* C₄SiTaZr₂ (112̄0) surface in P3m1, 8.5 Å slab: DFT (PBEsol) calculated band gap 0.00 eV
* AuIr₅Zn₆ in Immm, Au_Ir⁰ (site 3 of 3), 24-atom supercell, elemental reference states: DFT-LDA (remark: doubtful: it includes the strain energy of another functional's geometry) formation energy -0.33 eV
* Fe₅Ni₃PdPt (010) surface in Amm2, 5.4 Å slab: HSE06 hybrid DFT calculated band gap 0.00 eV
* AuMn₂S₄ in Fd3̄m, Au_S⁰, 28-atom supercell, elemental reference states: HSE06 hybrid DFT (remark: doubtful: it includes the strain energy of another functional's geometry) formation energy 1.64 eV
* Ge₂Mg₃ (101) surface in P4₃2₁2, 9.9 Å slab: r²SCAN+SOC (remark: doubtful: it includes the strain energy of another functional's geometry) surface energy 0.65 J/m2
* Ni6Ge2Si in P-62m, (10-10) surface, 16.7 Å film: MACE-MPA-0 (machine-learned potential) surface energy 1.76 J/m2
* Ba3Si6N2O12 in P-3, C substituting for N, 1 in 4: r2SCAN meta-GGA net spin moment of the cell 1 μB, largest spin moment on one atom 0.369 μB
* Ba2Pd6SiAs in R-3m: PET-MAD-S 1.6 (machine-learned potential) formation energy -0.75 eV/atom
* LaPd2Ga2 in P4/nmm, (100) surface, 4.4 Å film: DFT (PBEsol) surface energy 1.20 J/m2
* Cu₂Hf₃Rh (110) surface in P4/mmm, 9.2 Å slab: r2SCAN meta-GGA work function 3.98 eV
* AgNiSr₃ in P1̄, Vac_Ni⁰, periodic cell with 30 atoms: DFT (PBEsol) density of states within about 0.4 eV of the Fermi level 0.827 states/eV per atom
* Cu₃Ni in P4/mmm: HISS calculated band gap 0.00 eV [experiment: Cu0.75Ni0.25 (alloy, Fm-3m): band gap 0 eV (metallic, no gap)]
* F₃Ir (101̄0) surface in R3̄c, 5.7 Å slab: HSEsol ionization potential 7.11 eV
* HfSeTe₃Zr in Cm: r²SCAN+D3(BJ) lattice constant a 14.97 Å, lattice constant b 3.930 Å, lattice constant c 6.795 Å, density 6.817 g/cm³, mean distance to the nearest neighbour 2.774 Å, β of the conventional cell 116.9 °
* AlGa₂P₃ in Cc: GW (G0W0 from PBEsol) calculated smallest direct gap 2.524 eV
* MgY2Ni9 in R3m: DFT (PBEsol) density of states within about 0.4 eV of the Fermi level 1.019 states/eV per atom, spin polarisation near the Fermi level -15.41 %, shear modulus (Hill average) 66.85 GPa, Young's modulus (Hill average) 174.9 GPa, elastic constant C11 243.4 GPa, elastic constant C12 115.1 GPa
* SrLaCu2Ga12 in I4/mmm: BEEF-vdW (remark: doubtful: it includes the strain energy of another functional's geometry) formation energy -0.31 eV/atom
* NbP₂Si₂W in P4mm: PBEsol+DMFT largest lasting moment of a d shell in the paramagnet 0.000 μB, largest instantaneous moment of a d shell 1.697 μB, mass enhancement of the quasiparticles 1.014
* C₂N₂PbS₂ in C2/c, N_C⁰, periodic cell with 28 atoms: AM05 (remark: doubtful) calculated widest gap near the Fermi level 1.964 eV
* BiNSr₂Zn (010) surface in P2₁/m, 6.3 Å slab: DFT (PBEsol) surface energy 0.77 J/m2
* FeRuTe₄ in P2/m, I_Te (3-fold site), site fraction 1/16: PBEsol+SOC net spin moment of the cell 0.999 μB, largest spin moment on one atom 0.280 μB, largest orbital moment on one atom, in size 0.026 μB
* Br₆GeHf in C2/m: r²SCAN+rVV10 lattice constant a 6.676 Å, lattice constant b 11.51 Å, lattice constant c 6.649 Å, density 4.994 g/cm³, mean distance to the nearest neighbour 2.623 Å, mean distance from Ge to its 6 nearest neighbours 2.776 Å
* Ga₃Hf₃Sb₃Ti₇ in P6̄2m, Vac_Sb⁰, 32-atom supercell, elemental reference states: r²SCAN+SOC (remark: doubtful: it includes the strain energy of another functional's geometry) formation energy 3.93 eV
* Hf4CuZn in P4/mmm, Ni substituting for Cu, 1 in 4: vdW-DF-cx density of states within about 0.4 eV of the Fermi level 0.691 states/eV per atom
* C₃Mo₂Zr₂ in R3m, Vac_Mo⁰ (3-fold site), periodic cell with 28 atoms: r2SCAN meta-GGA mean outward shift of the defect site's first shell of neighbours 0.021 Å, largest shift of a host atom 0.145 Å
* S₇SeZn₈ in P4̄m2, Cd_Zn (site 2 of 4), 6.25% Cd-doped: HSE06 hybrid DFT calculated widest gap near the Fermi level 2.916 eV, calculated gap between filled and empty levels 2.916 eV
* AgTiZr in Cm: r2SCAN meta-GGA lattice constant a 4.421 Å, lattice constant b 4.421 Å, lattice constant c 6.285 Å, density 7.131 g/cm³, mean distance to the nearest neighbour 2.870 Å, mean distance from Ag to its 12 nearest neighbours 3.013 Å
* Cl₃RbSn (100) surface in P2₁/m, 5.5 Å slab: PBEsol+D3 electron affinity 2.72 eV
* Al₂CaO₄ in P2₁/m, Ti_Al (site 2 of 2), site fraction 1/16: r²SCAN+rVV10 net spin moment of the cell 1 μB, largest spin moment on one atom 0.683 μB
* PtB, (100) film, about 8 Å thick, with Ni for the outermost Pt: HSE06 hybrid DFT (remark: doubtful) density of states within about 0.2 eV of the Fermi level 0.228 states/eV per atom
* seligmannite (AsCuPbS₃), Vac_As⁰ (site 2 of 2), periodic cell with 24 atoms: r²SCAN+rVV10 (remark: doubtful: the moment doesn't fit the electron count, so bands are partly filled on this k-mesh) net spin moment of the cell 2.088 μB, largest spin moment on one atom 0.296 μB
* HfNi4P2 in P42/mnm, (001) surface, 5.3 Å film: DFT (PBEsol) calculated band gap 0.00 eV